First-principles data

1. Sn5Ge3Si4 (space group P1), neutral Si vacancy (next to 1 Si and 3 Sn), 24-atom cell, from the pure elements: r²SCAN+SOC (remark: doubtful) formation energy 1.64 eV
2. tetragonal VW2GeSi5 (space group No. 107), neutral Si on the Ge site, 36-atom supercell, referenced to the pure elements: DFT (PBEsol) formation energy -0.53 eV
3. orthorhombic In2Al2P3As (space group No. 35), neutral As vacancy defect, 32-atom supercell, referenced to the pure elements: hybrid DFT (HSE06) (remark: doubtful: it includes the strain energy of another functional's geometry) formation energy 3.75 eV
4. rhombohedral HgZn2S3 (space group No. 146), neutral Hg vacancy defect (site 1 of 2), 24-atom supercell, referenced to the pure elements: PET-MAD-S 1.6 (machine-learned potential) formation energy 2.86 eV
5. tetragonal Pd2CuSn (space group No. 123), neutral Cu on the Sn site, 32-atom supercell, referenced to the pure elements: DFT (r2SCAN) formation energy 0.47 eV
6. ScGeSe (space group P4/nmm), neutral Ge vacancy, 24-atom cell, from the pure elements: PET-MAD-S 1.6 (machine-learned potential) formation energy 0.87 eV
7. orthorhombic NbRhP (space group No. 62), neutral O at an interstitial site, 24-atom supercell, referenced to the pure elements: optPBE-vdW (remark: doubtful: it includes the strain energy of another functional's geometry) formation energy -0.17 eV
8. tetragonal TiRu3Al2 (space group No. 123), neutral Al on the Ti site, 24-atom supercell, referenced to the pure elements: DFT (r2SCAN) formation energy 0.24 eV
9. YRh2PdGa4 (space group R-3m), neutral Pd vacancy, 32-atom cell, from the pure elements: hybrid DFT (HSE06) (remark: doubtful: it includes the strain energy of another functional's geometry) formation energy 1.33 eV
10. orthorhombic Sc3Te4 (space group No. 55), neutral native Te interstitial, 28-atom supercell, Sc-rich conditions: r²SCAN+SOC (remark: doubtful: it includes the strain energy of another functional's geometry) formation energy 4.60 eV
11. cubic La2Hf3O9 (space group No. 197), neutral Hf vacancy defect, 28-atom supercell, referenced to the pure elements: hybrid DFT (HSE06) formation energy 15.70 eV
12. tetragonal BaGa3Al4 (space group No. 123), neutral Ga vacancy defect (5-fold site), 32-atom supercell, referenced to the pure elements: DFT (r2SCAN) (remark: doubtful) formation energy 1.64 eV
13. cubic V7Rh (space group No. 229), neutral vanadium vacancy defect (next to 2 Rh and 6 V), 32-atom supercell, Rh-rich conditions: r²SCAN+SOC formation energy 2.76 eV
14. rhombohedral Sn6GeSi3 (space group No. 160), neutral Sn on the Si site (next to 1 Ge and 3 Si), 30-atom supercell, referenced to the pure elements: DFT (PBEsol) (remark: doubtful: it relaxed to a cell whose proportions differ from the given one's by over 8%) formation energy -0.59 eV
15. monoclinic K2Li3Br5 (space group No. 12), neutral Br vacancy defect (site 3 of 3), 30-atom supercell, referenced to the pure elements: hybrid DFT (HSE06) (remark: doubtful: it includes the strain energy of another functional's geometry) formation energy 4.42 eV
16. rhombohedral Hf6CN5 (space group No. 148), neutral C on the N site (site 2 of 3), 48-atom supercell, referenced to the pure elements: DFT (PBEsol) formation energy 2.12 eV
17. tetragonal TiRhPdGa (space group No. 119), neutral Ti on the Ga site, 32-atom supercell, referenced to the pure elements: MS-B86bl (remark: doubtful: it includes the strain energy of another functional's geometry) formation energy 0.96 eV
18. Sn2Si5C (space group Pm), neutral Si-on-C antisite, 32-atom cell, from the pure elements: DFT (r2SCAN) formation energy -2.84 eV
19. LiAgAl2Se4 (space group I-4), neutral Ag-on-Al antisite (site 1 of 2), 32-atom cell, from the pure elements: SevenNet-l3i5 (machine-learned potential) formation energy 2.81 eV
20. trigonal NaBaGaF6 (space group No. 149), neutral native F interstitial, 27-atom supercell, referenced to the pure elements: SevenNet-0 (machine-learned potential) formation energy -0.24 eV
21. trigonal Hf2Zr2SSe7 (space group No. 156), neutral S vacancy defect, 48-atom supercell, referenced to the pure elements: SevenNet-0+D3(BJ) (machine-learned potential) formation energy 3.22 eV
22. La6Ge3I5 (space group P-1), neutral La vacancy (next to 4 Ge and 2 I), 28-atom cell, from the pure elements: MACE-MPA-0 (machine-learned potential) formation energy 3.83 eV
23. tetragonal Ti2PdCu2 (space group No. 129), neutral Ti vacancy defect (10-fold site), 40-atom supercell, referenced to the pure elements: GAM (remark: doubtful: it includes the strain energy of another functional's geometry) formation energy 2.25 eV
24. Co4PdNi (space group P-6m2), neutral Co vacancy (next to 9 Co and 3 Pd), 54-atom cell, from the pure elements: DFT (PBEsol) formation energy 1.87 eV
25. cubic TaRu3B (space group No. 221), neutral Ta vacancy defect, 35-atom supercell, referenced to the pure elements: hybrid DFT (HSE06) (remark: doubtful: it includes the strain energy of another functional's geometry) formation energy 5.18 eV
26. trigonal GaAlAs2 (space group No. 156), neutral Al vacancy defect (site 2 of 3), 48-atom supercell, referenced to the pure elements: r²SCAN+D3(BJ)-ATM (remark: doubtful: it includes the strain energy of another functional's geometry) formation energy 4.28 eV
27. orthorhombic HgNO3I (space group No. 62), neutral Cu at an interstitial site, 48-atom supercell, referenced to the pure elements: vdW-DF2 (remark: doubtful: it includes the strain energy of another functional's geometry) formation energy 1.31 eV
28. K3TiTa2O9 (space group P-3m1), neutral O interstitial, 30-atom cell, from the pure elements: r²SCAN+rVV10 formation energy 1.23 eV
29. Sr2RuRhGe2 (space group P-4m2), neutral Ru vacancy, 24-atom cell, from the pure elements: r²SCAN+D3(BJ)-ATM formation energy 1.16 eV
30. ZrTiMoCu (space group F-43m), neutral Cu-on-Zr antisite, 32-atom cell, from the pure elements: DFT (r2SCAN) formation energy 1.31 eV
31. tetragonal La2Au4AgGe3 (space group No. 115), neutral Ge vacancy defect (5-fold site), 30-atom supercell, referenced to the pure elements: r²SCAN-L (remark: doubtful: it includes the strain energy of another functional's geometry) formation energy 0.08 eV
32. YMnVSi2 (space group I-4m2), neutral Si-on-Mn antisite, 25-atom cell, from the pure elements: r²SCAN+rVV10 (remark: doubtful) formation energy 0.72 eV